Compound; Space group; Method; Remark; Result; experiment
orthorhombic KBC₇; Amm2; r2SCAN; -; "D_calc 1.88 g/cm³; decomposition energy ΔE_d (compound minus competing phases) -57 meV per atom; atomisation energy per atom 6.83 eV per atom"; -
demicheleite-(Cl) (BiSCl); -; r²SCAN+rVV10; -; "minimum optical vibrational frequency 27 1/cm; highest Γ-point phonon frequency including LO–TO splitting 310 1/cm"; -
bismoclite (BiOCl); -; r2SCAN; -; "D_calc 7.53 g/cm³; atomisation energy per atom 3.56 eV per atom"; density = 7.72 g/cm³ (tetragonal, 298 K)
triclinic Nb₂OS₅; P1̄; r²SCAN+rVV10; -; net spin moment 0.00 μB/atom; -
tetragonal Ba₃HfS₅; P4/mmm; r²SCAN+rVV10; -; "D_calc 4.76 g/cm³; decomposition energy ΔE_d (compound minus competing phases) 48 meV per atom; atomisation energy per atom 5.46 eV per atom"; -
trigonal Mg₂PbBi₂; P3̄m1; r²SCAN+rVV10; -; "maximum eigenvalue of the hole effective-mass tensor 0.76 m_e; energy separation to the next band at the valence band maximum 0.27 eV; minimum energy separation to the next conduction band for states near the CBM 0.81 eV; minimum splitting between the top two valence bands near the VBM 0.11 eV; average effective mass of the heavier carrier 0.33 m_e; contrast in directionality between electrons and holes 3.4"; -
orthorhombic VCoB₃; Cmcm; r2SCAN; the magnetic order is undecided; net spin moment 0.05 μB/atom; -
cubic NaZrReH₆; F4̄3m; r2SCAN; -; E_f -0.35 eV per atom; -
monoclinic Na₂Hg₃SnBi₄; Cm; r2SCAN; -; "width of the hyperbolic energy window 0.00 eV; C*_ab 2; CIELAB lightness 78; a* (+ red, − green) -1; b* value -1; α_sol (flat surface) 50 %"; -
hexagonal Hf₆RuSn₂; P6̄2m; r2SCAN; -; E_f -0.43 eV per atom; -
TiTaN3; R3c; DD-r²SCANH with spin-orbit coupling; -; calculated band gap 1.89 eV; -
rhombohedral Hf₅CN₄; R3̄m; r²SCAN, for the best-conducting or the mean polarisation; above a zero of ε1 at 3.10 eV that is too damped to count; lowest plasmon energy for the most conductive or the average polarisation 19.24 eV; -
β-Zr₂N₂S; -; r2SCAN; -; "high-frequency dielectric constant 8.59; lowest zone-center optical phonon frequency 71 1/cm; highest Γ-point phonon frequency including LO–TO splitting 694 1/cm"; -
trigonal SnSbTe; P3̄m1; r2SCAN; -; "D_calc 6.03 g/cm³; atomisation energy per atom 2.87 eV per atom; DOS(E_F) 0.023 per eV per atom"; -
BiAlS3; Ama2; r²SCAN+rVV10; -; E_f -0.81 eV per atom; -
orthorhombic TaOF₃; Cmcm; r²SCAN+rVV10; -; calculated band gap 4.86 eV; -
orthorhombic PaBeC; Cmcm; PBEsol; -; line resistivity at 8 nm linewidth and 300 K (square cross-section) 31.7 uOhm cm; -
orthorhombic WO₂F₂·H₂O; Pmn2₁; r²SCAN+rVV10; -; E_f -2.02 eV per atom; -
Y2ONF; P-3m1; r²SCAN+rVV10; -; calculated band gap 4.05 eV; -
Hf2ZnB2; Cmmm; r2SCAN; -; "D_calc 11.34 g/cm³; decomposition energy ΔE_d (compound minus competing phases) -8 meV per atom; atomisation energy per atom 6.06 eV per atom; DOS(E_F) 0.19 per eV per atom"; -
orthorhombic NbW; Imma; r2SCAN; -; r2SCAN resistivity of a square wire of width 8 nm at 300 K 14.3 uOhm cm; -
trigonal Sc₂In₄O₉; P3̄c1; r2SCAN; -; calculated minimum vertical gap between the valence and conduction bands 3.18 eV; -
Na2ZnO2; P21/c; r2SCAN; -; "κ_ph anisotropy (most conductive over least conductive direction) at T = 300 K in r2SCAN 1.3; lowest directional κ_L at 300 K (r2SCAN) 2.61 W/m-K; r2SCAN average phonon linewidth-to-frequency ratio at 300 K 4.0 %; r2SCAN-BTE phonon thermal conductivity at 300 K, maximised over all directions 3.29 W/m-K; MFP below which phonons contribute 50% of κ_lat at 300 K (r²SCAN, BTE) 17.3 nm; isotropic average of the lattice thermal conductivity tensor at 300 K without isotopic disorder (phonon Boltzmann equation, r2SCAN meta-GGA) 2.91 W/m-K"; -
monoclinic KI₂O₅F; Pc; r²SCAN+rVV10; -; "D_calc 4.11 g/cm³; decomposition energy ΔE_d (compound minus competing phases) 29 meV per atom; atomisation energy per atom 3.02 eV per atom"; -
rhombohedral Ca₂Pd₃Be; R3̄m; r2SCAN; -; E_f -0.63 eV per atom; -
trigonal Hg₂InNbF₆; P3; r²SCAN+rVV10; -; "width of the transparency window above the lowest plasmon 1.72 eV; width of the hyperbolic energy window 1.58 eV; C*_ab 5; CIELAB lightness 75; a* (+ red, − green) 4; b* value 3"; -
ZnIr2Te4; Fd-3m; r2SCAN; -; high-frequency dielectric constant ε_∞ (r2SCAN) 14.84; -
δ-LiAlO₂; -; HSE06; -; "calculated minimum vertical gap between the valence and conduction bands 8.37 eV; D_calc 3.54 g/cm³"; density = 3.51 g/cm³ (δ)
cubic La₄Pt₃; I4̄3d; PBEsol, at 300 K with vibrations; -; PBEsol volume at 300 K including vibrational effects 26.43 Å³ per atom; -
monoclinic InHfCl₄F; C2/m; r²SCAN+rVV10; -; E_f -2.20 eV per atom; -
monoclinic LiY₂AgO₄; C2; DD-r²SCANH with spin-orbit coupling; -; E_g^dir − E_g (DD-r2SCANH) 2.11 eV; -
orthorhombic Cs₂AuP; Cmcm; DD-r²SCANH with spin-orbit coupling; -; calculated band gap 1.54 eV; -